Simulation summary

Formula & Symmetry & Method & Heat of formation [eV per atom] \\
\hline
strontium lead zirconium oxide (Sr2PbZr3O9) & Pnma & r²SCAN & -3.3 \\
copper nickel telluride (Cu7Ni2Te12) & P-31m & r²SCAN+rVV10 & -0.1 \\